Calculated properties

At the r²SCAN+rVV10 level, ScGdCs2Se4 (P-3m1) shows an energy above hull of 13 meV/atom, a cohesive energy of 4.54 eV/atom and a density of 5.32 g/cm³.

According to r²SCAN+rVV10, UCsPo2 (P6_3/mmc) has an energy above hull of 0.0 meV/atom, a cohesive energy of 3.91 eV/atom, a density of 7.45 g/cm³ and a formation energy with spin-orbit coupling of -0.869 eV/atom.